{"formula": "AsIrMg", "sg": "No. 62", "xc": "r2SCAN+rVV10", "formation energy per atom [eV/atom]": -0.46}